DFT results

Crystal  Symmetry  Theory  Mean altermagnetic spin-splitting energy calculated with the HSE06 hybrid functional [eV]
CuScO₃  R3c, #161  HSE06  0.040